First-principles data

[r²SCAN shifted to the HSE06 gap] Ba2ZrF8 in Pnma: refractive index n (λ → ∞) = 1.57, optical permittivity ε_opt = 2.47, n(589 nm) = 1.58, birefringence Δn at long wavelengths = 0.016, Δn(589 nm) = 0.017, Abbe value = 90